Calculated properties

DFT-HSE06 predicts that C at an interstitial site (Cᵢ) in corundum (Al₂O₃) (charge +3, spin 1/2, about C1 symmetry, nucleus: Al with 6 O at 1.83 to 2.05 Å, 2.36 Å from the atom with the most spin) (remark: a lower, rearranged state exists; the isotropic part lacks core polarization) has a principal ²⁷Al hyperfine value (smallest in size) of -9.54 MHz, a principal ²⁷Al hyperfine value (middle in size) of -12.4 MHz and a principal ²⁷Al hyperfine value (largest in size) of -12.6 MHz.